DFT results

Formula	Theory	Mean Bader basin volume V_Bader of Pd [Å3]	Mean Bader basin volume V_Bader of Al [Å3]
delta-Pd₂Al₃	r²SCAN	27.8	8.0